Simulation summary

formula, space group, case, theory, remark, isotropic component of the aluminum-27 hyperfine interaction [MHz], axial part b of the aluminum-27 hyperfine interaction (A∥ = A_iso + 2b) [MHz]
wurtzite AlN, P63mc, "Ca_Al–V_N center, charge -1, spin 1/2, about C1 symmetry, nucleus: Al with 3 N at 1.88 to 1.92 Å, with the most spin", DD-PBE0 on HSE06 geometries, the isotropic part lacks core polarization, 376, 26.5